When BaNiCuGa in No. 160 is calculated with r2SCAN meta-GGA, the interband part of Im ε(ω) at a photon energy of 3 eV is 5.5 and the interband part of Im ε(ω) at a photon energy of 5 eV is 4.3.
When Ni6Cu5Si in Cmmm is calculated with r2SCAN meta-GGA, the real part of the dielectric function at 633 nm is -9.4 and the imaginary part of the relative permittivity at 633 nm is 17.
We ran r2SCAN meta-GGA on Gd4Hf3O12 in No. 2 and found that its number of electrons in occupied 5d states per Gd atom is 1.2, its Gd 5d-band center vs. VBM (occupied states) is -2.56 eV, its number of electrons in occupied 4f states per Gd atom is 7.1, its Gd 4f-band center vs. VBM (occupied states) is -1.93 eV, its number of electrons in occupied 5d states per Hf atom is 1.7 and its Hf 5d-band center vs. VBM (occupied states) is -3.01 eV.
We ran r2SCAN meta-GGA on Ba2Ni2Zn in No. 71 and found that its ħω_p (intraband, unscreened) is 3.50 eV, its lowest principal unscreened plasma frequency is 2.22 eV, its lowest-energy plasmon is 8.56 eV, its plasmonic quality factor −ε1/ε2 at 633 nm is 0.18, its solar absorptivity of the opaque material is 46 % and its daylight transmission at 10 nm thickness is 33 %.
We ran r2SCAN meta-GGA on Sr8PdPt2 in No. 12 and found that its E_f is -0.5 eV/atom.
We ran r2SCAN meta-GGA on La6Rh3Pt in No. 11 and found that its 5d-projected local density of states at the Fermi level per eV per lanthanum atom is 0.79, its 4f-projected local density of states at the Fermi level per eV per lanthanum atom is 0.074, its 4d-projected local density of states at the Fermi level per eV per rhodium atom is 0.14 and its 5d-projected local density of states at the Fermi level per eV per platinum atom is 0.10.
We ran r2SCAN meta-GGA on Sr2Pt3AuSi4 in P-4m2 and found that its bulk modulus K is 122 GPa.
We ran r2SCAN meta-GGA on CsB3O3F2(OH)2 in No. 14 and found that its number of electrons in occupied 5p states per Cs atom is 6.0, its Cs 5p-band center vs. VBM (occupied states) is -4.88 eV, its number of electrons in occupied 1s states per H atom is 0.4, its H 1s-band center vs. VBM (occupied states) is -6.01 eV, its number of electrons in occupied 2p states per B atom is 1.0 and its B 2p-band center vs. VBM (occupied states) is -4.49 eV.
When C13H14BN3O in P1 is calculated with r2SCAN+rVV10, the mh* at 18° from [11−1] is 18 m₀.
When VCrRhIr in No. 47 is calculated with r2SCAN meta-GGA, the Cr NQCC (absolute value) is 5.48 MHz, the highest nuclear quadrupole resonance frequency of chromium is 2.88 MHz, the principal component of the electric field gradient at the rhodium site is 4.88 ×10²¹ V/m² and the electric field gradient asymmetry η at the rhodium nucleus is 0.10.
We ran r2SCAN meta-GGA on Sr2MnInS5 in No. 36 and found that its number of electrons in occupied 3d states per Mn atom is 5.3, its occupied Mn 3d band centre relative to EF is -3.13 eV, its number of electrons in occupied 5s states per In atom is 0.9, its occupied In 5s band centre relative to EF is -6.94 eV, its number of electrons in occupied 5p states per In atom is 1.6 and its number of electrons in occupied 3p states per S atom is 5.0.
When LaPtCu2 in R3m is calculated with r2SCAN meta-GGA, the reflectance at a wavelength of 450 nm is 49 %, the reflectance at a wavelength of 550 nm is 53 %, the reflectance at a wavelength of 633 nm is 58 % and the reflectance at a wavelength of 650 nm is 58 %.
When C11b Zr2Pd is calculated with r2SCAN meta-GGA, the shear modulus G is 50.2 GPa, the E-modulus is 133 GPa, the Poisson ratio (ν) is 0.33, the D_calc is 7.99 g/cm3, the bulk modulus is 129 GPa and the AU is 0.48. Experiment gives Zr2Pd (amorphous) a density of 7.84 g/cm³ (melt-spun metallic glass, nominal composition).
We ran r2SCAN meta-GGA on MgIn4Sn5 in No. 123 and found that its spectral width of the indefinite-permittivity range is 0.00 eV and its average interband dielectric loss factor ε″ over the 800–2500 nm band is 54.
When RbSb(SO4)F2 in Pna21 is calculated with r2SCAN meta-GGA, the Bader partial charge averaged over Rb sites is 0.93 e, the Bader partial charge averaged over Sb sites is 2.20 e, the Bader partial charge averaged over S sites is 4.05 e, the Bader partial charge averaged over O sites is -1.42 e and the Bader partial charge averaged over F sites is -0.76 e.
When Zr6NiRu5 in No. 71 is calculated with r2SCAN meta-GGA, the elastic stiffness C44 is 67.3 GPa, the elastic stiffness C55 is 87.0 GPa and the elastic stiffness C66 is 65.1 GPa.
When LaCuW2O8 in No. 2 is calculated with r2SCAN meta-GGA, the Cu NQCC (absolute value) is 46.8 MHz, the highest nuclear quadrupole resonance frequency of copper is 24.3 MHz, the principal component of the electric field gradient at the tungsten site is 20.8 ×10²¹ V/m² and the electric field gradient asymmetry η at the tungsten nucleus is 0.99.
When YMgGa4 in No. 187 is calculated with r2SCAN meta-GGA, the Bader partial charge averaged over Y sites is 1.55 e, the Bader partial charge averaged over Mg sites is 1.54 e and the Bader partial charge averaged over Ga sites is -0.77 e.
When GdPaMn4Si4 in No. 123 is calculated with r2SCAN meta-GGA, the ρ × λ (worst axis) is 31.6 ×10⁻¹⁶ Ω m² and the transport spin polarization is -2 %.
We ran r2SCAN meta-GGA on Ba2Pt3CuGa4 in No. 115 and found that its ρ × λ (worst axis) is 37.0 ×10⁻¹⁶ Ω m².
We ran r2SCAN+U on AgCu2MgO2(SeO4)2 in P1 and found that its Bader partial charge averaged over Ag sites is 0.76 e, its Bader partial charge averaged over Cu sites is 1.31 e, its Bader partial charge averaged over Mg sites is 1.77 e, its Bader partial charge averaged over Se sites is 2.95 e and its Bader partial charge averaged over O sites is -1.10 e.
We ran r2SCAN+rVV10 on La3SbP2 in No. 71 and found that its ratio of absorption cross-section to particle volume for a small sphere suspended in water at wavelengths of 400 to 700 nm is 11 μm²/μm³ and its ratio of absorption cross-section to particle volume for a small sphere suspended in water at wavelengths of 700 to 1350 nm is 4.8 μm²/μm³.
When RuO3 in No. 182 is calculated with r2SCAN meta-GGA, the Bader partial charge averaged over Ru sites is 2.26 e and the Bader partial charge averaged over O sites is -0.75 e.
When YbGeF7 in No. 4 is calculated with r2SCAN meta-GGA, the fully spin-polarised energy range at the top of the valence band is 0.94 eV and the energy of the other spin channel's band edge above the conduction band minimum is 4.61 eV.
When La6AgGa2 in No. 71 is calculated with r2SCAN meta-GGA, the average atomic basin volume of lanthanum from Bader analysis is 31.2 Å3, the average atomic basin volume of silver from Bader analysis is 38.3 Å3 and the average atomic basin volume of gallium from Bader analysis is 29.7 Å3.
We ran r2SCAN meta-GGA on PdZnIn in No. 139 and found that its Zn NQCC (absolute value) is 2.29 MHz, its highest nuclear quadrupole resonance frequency of zinc is 0.686 MHz, its principal component of the electric field gradient at the indium site is -7.64 ×10²¹ V/m², its electric field gradient asymmetry η at the indium nucleus is 0.00, its In NQCC (absolute value) is 143 MHz and its highest nuclear quadrupole resonance frequency of indium is 23.8 MHz.
We ran r2SCAN+rVV10 shifted to the HSE06 gap on Ag2PbAuCl6 in No. 2 and found that its index of refraction at 589 nm along a principal axis tilted 39° from b is 1.75, its real part of the refractive index at 589 nm with the electric field 63° off the a axis is 2.03 and its refractive index at 20° from [001] at a wavelength of 589 nm is 2.20.
When Pd2ZrSb in No. 194 is calculated with r2SCAN meta-GGA, the ρ × λ (worst axis) is 43.2 ×10⁻¹⁶ Ω m².
We ran r2SCAN meta-GGA on NaGdCu6O8 in Pm-3 and found that its E_f is -1.3 eV/atom.
When Eu2Fe2Ge2C in C2/m is calculated with r2SCAN meta-GGA, the occupied Ge 4s band centre relative to EF is -8.78 eV, the number of electrons in occupied 4p states per Ge atom is 3.0, the occupied Ge 4p band centre relative to EF is -2.64 eV, the number of electrons in occupied 2p states per C atom is 3.2 and the occupied C 2p band centre relative to EF is -3.28 eV.
When Cu2Mo3Se4 in No. 2 is calculated with r2SCAN meta-GGA, the elastic stiffness C44 is 25.4 GPa, the elastic stiffness C55 is 22.3 GPa, the elastic stiffness C66 is 15.9 GPa, the elastic stiffness C14 is 5.5 GPa, the elastic stiffness C15 is 7.0 GPa and the elastic stiffness C16 is 4.3 GPa.
When Hf4ZnGaC2 in No. 187 is calculated with r2SCAN meta-GGA, the ρ × λ (worst axis) is 60.3 ×10⁻¹⁶ Ω m².